DFT results

crystal	space group	case	method	result
KLiRhF6	P312	neutral F vacancy, 27-atom cell	TASK	net spin magnetic moment per cell 2 Bohr magnetons; largest local magnetic moment (spin contribution) 0.710 Bohr magnetons
CdHg3S4	Pm-3m	-	r2SCAN+rVV10	density of states within about 0.4 eV of the Fermi energy 0.296 states/eV per atom
Sr4Cu4Sc3AlN4	I4mm, #107	-	SevenNet-0 (machine-learned potential)	aggregate shear-wave velocity VS 1.817 km/s; Debye temperature (elastic) 226.6 K
NbSn4S8Se2	P-3m1	Sb substituting for Sn (next to 3 S and 3 Se), 1 in 16	r2SCAN+D3(BJ)	density of states within about 0.4 eV of the Fermi energy 0.212 states/eV per atom
AgAlSe2	R-3m	(10-10) surface, 6.4 Å film	r²SCAN	γ_surf 0.2 J m⁻²
Sc2W2C3	C2/m	(110) surface, 9.1 Å film	vdW-DF3-opt1	density of states within about 0.2 eV of the Fermi energy 0.593 states/eV per atom
Be2SiCN4	I-4	-	HSE	directionally averaged hole effective mass (harmonic mean) 0.632 m0; mixing enthalpy with respect to I-42d BeCN2 and I-42d BeSiN2 77.88 meV per atom
MnCo3Ga4	P4/mmm, #123	Ir on the Co site (Ir_{Co}) (8-fold site), 1/12 substitution	PBEsol+DMFT	long-time d-shell moment in the paramagnet (maximum over sites) 2.758 Bohr magnetons; largest instantaneous d-shell magnetic moment 3.123 Bohr magnetons